Simulation summary

compound & case & functional & remark & result \\
\hline
isolated Na⁰–Sb⁰ atom pair & lowest state found, E(AB) − E(A) − E(B) & scalar-relativistic r²SCAN & not checked against measurements & interaction energy (0.2 Å apart) 10069.6 eV; interaction energy (0.25 Å apart) 6199.9 eV; interaction energy (0.3 Å apart) 4106.4 eV; interaction energy (0.35 Å apart) 2864.9 eV; interaction energy (0.4 Å apart) 2041.9 eV; interaction energy (0.45 Å apart) 1472.1 eV \\
isolated Br⁰–Hf⁰ atom pair & lowest state found, E(AB) − E(A) − E(B) & scalar-relativistic LDA & not checked against measurements; lacks spin-orbit coupling, which matters here & interaction energy (1.8 Å apart) 1.210 eV; interaction energy (2 Å apart) -3.172 eV; interaction energy (2.2 Å apart) -4.811 eV \\
isolated Li⁰–Sc⁰ atom pair & lowest state found, E(AB) − E(A) − E(B) & scalar-relativistic PBE0 & not checked against measurements & interaction energy (0.7 Å apart) 75.58 eV; interaction energy (0.8 Å apart) 49.86 eV; interaction energy (0.9 Å apart) 32.56 eV; interaction energy (1 Å apart) 21.11 eV; interaction energy (1.1 Å apart) 13.73 eV; interaction energy (1.2 Å apart) 9.062 eV \\
isolated Pd⁰–Sb⁰ atom pair & lowest state found, E(AB) − E(A) − E(B) & scalar-relativistic PBE0 & not checked against measurements & interaction energy (2.4 Å apart) -1.704 eV \\
isolated S⁰–V⁰ atom pair & lowest state found, E(AB) − E(A) − E(B) & scalar-relativistic CCSD(T) & not checked against measurements & interaction energy (0.2 Å apart) 7154.7 eV; interaction energy (0.25 Å apart) 4596.4 eV; interaction energy (0.3 Å apart) 3044.7 eV; interaction energy (0.35 Å apart) 2069.5 eV; interaction energy (0.4 Å apart) 1459.2 eV; interaction energy (0.45 Å apart) 1064.1 eV \\
isolated Na⁰–W⁰ atom pair & lowest state found, E(AB) − E(A) − E(B) & scalar-relativistic CCSD(T) & not checked against measurements; lacks spin-orbit coupling, which matters here; less sure, as one determinant describes the pair poorly & interaction energy (1.6 Å apart) 8.844 eV; interaction energy (1.8 Å apart) 3.971 eV; interaction energy (2 Å apart) 1.453 eV; interaction energy (2.2 Å apart) 0.082 eV; interaction energy (2.4 Å apart) -0.649 eV; interaction energy (2.6 Å apart) -1.000 eV \\
an isolated pair of neutral Si and P atoms & lowest electronic state found, relative to the separate atoms & scalar-relativistic r²SCAN & not checked against measurements & interaction energy (0.4 Å apart) 1031.2 eV; interaction energy (0.45 Å apart) 779.1 eV; interaction energy (0.5 Å apart) 573.8 eV; interaction energy (0.6 Å apart) 324.8 eV; interaction energy (0.7 Å apart) 196.3 eV; interaction energy (0.8 Å apart) 125.4 eV \\
an isolated pair of neutral As and Sr atoms & lowest electronic state found, relative to the separate atoms & scalar-relativistic ωB97M-V & not checked against measurements & interaction energy (1.3 Å apart) 48.67 eV; interaction energy (1.4 Å apart) 32.86 eV; interaction energy (1.5 Å apart) 22.31 eV; interaction energy (1.6 Å apart) 15.24 eV; interaction energy (1.8 Å apart) 6.913 eV; interaction energy (2 Å apart) 2.679 eV \\
isolated C⁰–Ag⁰ atom pair & lowest state found, E(AB) − E(A) − E(B) & scalar-relativistic Hartree-Fock & not checked against measurements & interaction energy (0.45 Å apart) 797.5 eV; interaction energy (0.5 Å apart) 597.9 eV; interaction energy (0.6 Å apart) 337.7 eV; interaction energy (0.7 Å apart) 189.2 eV; interaction energy (0.8 Å apart) 108.4 eV; interaction energy (0.9 Å apart) 64.20 eV \\
isolated Y⁰–Mo⁰ atom pair & lowest state found, E(AB) − E(A) − E(B) & scalar-relativistic MP2 & not checked against measurements & interaction energy (0.9 Å apart) 309.7 eV; interaction energy (1 Å apart) 191.8 eV; interaction energy (1.1 Å apart) 118.8 eV; interaction energy (1.2 Å apart) 73.65 eV; interaction energy (1.3 Å apart) 44.79 eV; interaction energy (1.4 Å apart) 26.22 eV \\
isolated He⁰–As⁰ atom pair & lowest state found, E(AB) − E(A) − E(B) & scalar-relativistic ωB97M-V & not checked against measurements & interaction energy (0.3 Å apart) 553.9 eV; interaction energy (0.35 Å apart) 384.6 eV; interaction energy (0.4 Å apart) 279.3 eV; interaction energy (0.45 Å apart) 209.4 eV; interaction energy (0.5 Å apart) 159.8 eV; interaction energy (0.6 Å apart) 94.93 eV \\
isolated B⁰–Ca⁰ atom pair & lowest state found, E(AB) − E(A) − E(B) & scalar-relativistic Hartree-Fock & not checked against measurements & interaction energy (0.35 Å apart) 709.0 eV; interaction energy (0.4 Å apart) 511.2 eV; interaction energy (0.45 Å apart) 382.5 eV; interaction energy (0.5 Å apart) 295.5 eV; interaction energy (0.6 Å apart) 185.6 eV; interaction energy (0.7 Å apart) 116.6 eV \\
isolated K⁰–Fe⁰ atom pair & lowest state found, E(AB) − E(A) − E(B) & scalar-relativistic CCSD(T) & not checked against measurements & interaction energy (0.2 Å apart) 9373.0 eV; interaction energy (0.25 Å apart) 5849.9 eV; interaction energy (0.3 Å apart) 3799.4 eV; interaction energy (0.35 Å apart) 2544.6 eV; interaction energy (0.4 Å apart) 1769.2 eV; interaction energy (0.45 Å apart) 1277.7 eV \\
isolated B⁰–Cd⁰ atom pair & lowest state found, E(AB) − E(A) − E(B) & scalar-relativistic r²SCAN & not checked against measurements & interaction energy (1.5 Å apart) 4.758 eV; interaction energy (1.6 Å apart) 2.937 eV; interaction energy (1.8 Å apart) 0.792 eV; interaction energy (2 Å apart) -0.188 eV; interaction energy (2.2 Å apart) -0.538 eV \\
isolated Ru⁰–Re⁰ atom pair & lowest state found, E(AB) − E(A) − E(B) & scalar-relativistic Hartree-Fock & not checked against measurements & interaction energy (0.8 Å apart) 657.8 eV; interaction energy (0.9 Å apart) 387.5 eV; interaction energy (1 Å apart) 231.6 eV \\
isolated Ti⁰–Ir⁰ atom pair & lowest state found, E(AB) − E(A) − E(B) & scalar-relativistic PBE0 & not checked against measurements; lacks spin-orbit coupling, which matters here & interaction energy (1.6 Å apart) -0.395 eV; interaction energy (1.8 Å apart) -3.901 eV \\
isolated Mn⁰–Sr⁰ atom pair & lowest state found, E(AB) − E(A) − E(B) & scalar-relativistic ωB97M-V & not checked against measurements & interaction energy (1.2 Å apart) 46.27 eV; interaction energy (1.3 Å apart) 30.21 eV; interaction energy (1.4 Å apart) 20.08 eV; interaction energy (1.5 Å apart) 13.74 eV; interaction energy (1.6 Å apart) 9.416 eV; interaction energy (1.8 Å apart) 5.073 eV \\
isolated Sn⁰–Bi⁰ atom pair & lowest state found, E(AB) − E(A) − E(B) & scalar-relativistic Hartree-Fock & not checked against measurements & interaction energy (0.4 Å apart) 8983.9 eV; interaction energy (0.45 Å apart) 6320.3 eV; interaction energy (0.5 Å apart) 4607.0 eV; interaction energy (0.6 Å apart) 2613.1 eV; interaction energy (0.7 Å apart) 1529.5 eV; interaction energy (0.8 Å apart) 929.2 eV \\
isolated Ne⁰–Bi⁰ atom pair & lowest state found, E(AB) − E(A) − E(B) & scalar-relativistic MP2 & not checked against measurements & interaction energy (0.35 Å apart) 3490.1 eV; interaction energy (0.4 Å apart) 2454.7 eV; interaction energy (0.45 Å apart) 1768.2 eV; interaction energy (0.5 Å apart) 1293.9 eV; interaction energy (0.6 Å apart) 724.7 eV; interaction energy (0.7 Å apart) 431.5 eV \\
isolated H⁰–Br⁰ atom pair & lowest state found, E(AB) − E(A) − E(B) & scalar-relativistic Hartree-Fock & not checked against measurements & interaction energy (1.2 Å apart) -1.947 eV \\
an isolated pair of neutral Li and K atoms & lowest electronic state found, relative to the separate atoms & scalar-relativistic PBE0 & not checked against measurements & interaction energy (0.25 Å apart) 952.0 eV; interaction energy (0.3 Å apart) 656.1 eV; interaction energy (0.35 Å apart) 463.1 eV; interaction energy (0.4 Å apart) 334.5 eV; interaction energy (0.45 Å apart) 247.6 eV; interaction energy (0.5 Å apart) 188.0 eV \\
isolated Ge⁰–I⁰ atom pair & lowest state found, E(AB) − E(A) − E(B) & scalar-relativistic PBE0 & not checked against measurements & interaction energy (2.2 Å apart) -2.336 eV \\
isolated Mg⁰–Sb⁰ atom pair & lowest state found, E(AB) − E(A) − E(B) & scalar-relativistic LDA & not checked against measurements & interaction energy (1.2 Å apart) 44.76 eV; interaction energy (1.3 Å apart) 30.67 eV; interaction energy (1.4 Å apart) 21.38 eV; interaction energy (1.5 Å apart) 14.99 eV; interaction energy (1.6 Å apart) 10.29 eV; interaction energy (1.8 Å apart) 4.354 eV \\
isolated Se⁰–Bi⁰ atom pair & lowest state found, E(AB) − E(A) − E(B) & scalar-relativistic PBE0 & not checked against measurements; lacks spin-orbit coupling, which matters here & interaction energy (1.1 Å apart) 159.5 eV; interaction energy (1.2 Å apart) 104.0 eV; interaction energy (1.3 Å apart) 68.45 eV; interaction energy (1.4 Å apart) 44.95 eV; interaction energy (1.5 Å apart) 29.06 eV; interaction energy (1.6 Å apart) 18.17 eV \\